According to rev-vdW-DF2, the band of the symmetric Hf-O stretch of O bonded to Hf and two Zr (mixed with the skeletal bend at Zr bonded to seven O; one mode per cell) at the reacting site after the step HfCl3* → HfCl2* + Cl* (earlier: HfCl4 dissociates at its bond to Cl) on bare monoclinic ZrO2(-111) (1.3 nm² cell) (remark: such values missed their lab check in r2SCAN+rVV10; the product may have lower forms) has a harmonic vibrational wavenumber ν̃ of 640 cm^-1.

According to r2SCAN+rVV10, a gain peak (mostly the antisymmetric C-H stretch of CH3 bonded to Si) in the infrared difference spectrum (after less before, reacting groups only, field normal to the surface, 20 cm-1 line width) of the step SiMe2(NMe2)2 → SiMe2(NMe2)* + NMe2* on bare α-Al2O3(0001) (1.4 nm² cell) (remark: such values missed their lab check in r2SCAN+rVV10; other bonds also changed, which the equation doesn't show; the product may have lower forms) has a harmonic vibrational wavenumber ν̃ of 3127 cm^-1.